| Formula | Space group | Case | Theory | Remark | Result |
|---|---|---|---|---|---|
| Ta4C2SbAs | P-6m2 | - | r2SCAN-L | - | N(E) within ~0.2 eV of E_F 0.420 states/eV per atom |
| tetragonal NbK2RbO4 | I-42m | - | PBEsol | - | mean atomic volume 21.9 Å^3/atom |
| monoclinic RhY2Si2(010) surface | C2/m | 6.3 Å film | WC | doubtful: it includes the strain energy of another functional's geometry | surface energy σ 1.92 J m⁻² |
| rhombohedral NbHf5N6 | R32 | neutral Hf-on-Nb antisite defect (Hf_Nb), 48-atom cell, from the pure elements | HSE06 | doubtful: it includes the strain energy of another functional's geometry | E_form -1.10 eV |
| orthorhombic Co6FeMn5 | Cmmm | neutral Co-site vacancy (V_Co) (next to 2 Fe and 6 Mn), 36-atom cell | r2SCAN | - | N(E) within ~0.4 eV of E_F 0.837 states/eV per atom; spin polarisation in the vicinity of the Fermi level 41.59 %; cell spin magnetic moment 74.57 μ_B; largest single-site spin moment (m_max) 3.250 μ_B |
| Sc2In3AlN6 | Cm | - | N12-SX | - | computed largest E_g near the Fermi energy 2.479 eV; computed E_LUMO − E_HOMO 2.479 eV |
| tetragonal IrRuBaGe2 | I-4m2 | neutral Ru-site vacancy (V_Ru), 25-atom cell, from the pure elements | r2SCAN | - | E_form 0.90 eV |
| rhombohedral Ag3K3Sb2 | R-3m | neutral K self-interstitial (K_i), 32-atom cell, from the pure elements | PBEsol | - | E_form 0.93 eV |
| tetragonal B4P3Sb | I-42m | - | GLLB-SC | - | electron effective mass 0.31 mₑ |
| tetragonal AlAgZr2 | I4/mmm | - | EAM (force field) | - | mean atomic volume 20.6 Å^3/atom |
| YRhPdIn | F-43m | (110) surface, 4.7 Å film | r2SCAN | - | surface energy σ 1.01 J m⁻² |
| rhombohedral GaZr2N | R3m | neutral Zr-site vacancy (V_Zr) (site 1 of 2), 28-atom cell | LDA | - | N(E) within ~0.4 eV of E_F 0.421 states/eV per atom |